When tetragonal Ga2AuAgS4 (space group I-4) ((1+1) SL) is calculated with mTASK, the harmonic average of the effective mass of holes over crystal directions is 0.525 m0. When orthorhombic Cu2GeSTe2 (space group Imm2) is calculated with r2SCAN+SOC (remark: doubtful: it includes the strain energy of another functional's geometry), the formation energy from the elements is -0.17 eV/atom. When a sheet of In2SeS is calculated with HSE06@PBE (remark: doubtful), the ionization potential is 6.50 eV. When Sc2AlGaN4 (space group Pm) (2 + 2 superlattice) is calculated with PBEsol, the electron band mass is 0.33 m0.